Formula & Symmetry & Method & Result \\
\hline
Y$_{2}$MnNi$_{4}$Ge$_{3}$ & P$\bar{4}$m2, No. 115 & r2SCAN meta-GGA & 4d orbital population per Y atom (occupied states) 2.2; E$_F$-referenced center of mass of the occupied Y 4d partial DOS -2.59 eV; 3d orbital population per Mn atom (occupied states) 5.6; E$_F$-referenced center of mass of the occupied Mn 3d partial DOS -3.02 eV; 3d orbital population per Ni atom (occupied states) 8.9; E$_F$-referenced center of mass of the occupied Ni 3d partial DOS -2.12 eV \\
Ga$_2$AuPdSr & No. 129 & r2SCAN meta-GGA & 4d orbital population per Pd atom (occupied states) 9.3; E$_F$-referenced center of mass of the occupied Pd 4d partial DOS -3.44 eV; 5d orbital population per Au atom (occupied states) 9.6; E$_F$-referenced center of mass of the occupied Au 5d partial DOS -4.96 eV; 4s orbital population per Ga atom (occupied states) 1.4; E$_F$-referenced center of mass of the occupied Ga 4s partial DOS -6.35 eV \\
AlInSrF$_6$ & No. 149 & r2SCAN meta-GGA & 2p orbital population per F atom (occupied states) 5.7; DOS-weighted average of E − E$_{VBM}$ over occupied F 2p states -3.69 eV \\
Hf3NiPd2Al3 & P-62m & r2SCAN meta-GGA & 3p orbital population per Al atom (occupied states) 2.4; E$_F$-referenced center of mass of the occupied Al 3p partial DOS -3.16 eV \\